Within r²SCAN+rVV10, the reaction O-Si(SiCl3)Cl2* + glycol → O-Si(SiCl3)Cl(OCH2CH2OH)* + HCl (co-reactant's ligand exchange; following O-H* + Si2Cl6 → O-Si(SiCl3)Cl2* + HCl; the grafted Si is bonded to one O of the surface; SiCl3 = trichlorosilyl) on SiO2(101) (α-cristobalite, 4.9 single silanols/nm²) (1.63 nm² surface cell) is found to have a highest occupied level of the slab (before the step, relative to vacuum) of -7.78 eV, a lowest unoccupied level of the slab (before the step, relative to vacuum) of -1.76 eV, a change in the cell's outward dipole (at the transition state, from the surface before the step) of 0.20 e Å and a Hirshfeld charge of the reacting Si atom (at the transition state) of 0.38 e.